DFT results

We ran r²SCAN ΔSCF on an O atom (neighbours Zn at 2.03 Å (which has 5 O), In at 2.16 Å (5 O), Zn at 2.17 Å (5 O), In at 2.27 Å (5 O); 2.69 Å from the defect) at interstitial H (charge -1; as H on metal; nearest metals In at 1.9 Å, In at 2.0 Å, Zn at 3.3 Å, Zn at 3.3 Å and Ga at 3.3 Å) in amorphous InGaZnO4 (remark: not checked against measurements; a learned potential made the glass; usually not the lowest form at this charge; without the cell's charged background, about 0.2 eV higher per unit of positive charge) and found that its O 1s core-level binding energy shift relative to the O average in the defect-free film is -0.89 eV.
We ran HSE06 ΔSCF on an O atom (bonded to 2 Al at 1.67 to 1.69 Å with an angle of 123°; 6.3 Å into the amorphous Al2O3 from the interface) in a stack of Al2O3/Ge(001) interface (remark: atoms' shifts narrowly missed their lab check; one small model of the interface) and found that its oxygen 1s binding energy minus its average over the interior of the amorphous Al2O3 layer is -1.09 eV.